According to r²SCAN, C49 ZrSi2 (r2SCAN structure, axes c < a < b) has a ballistic conductance per area (across the (111) plane) of 0.340 ×10¹⁵ S/m².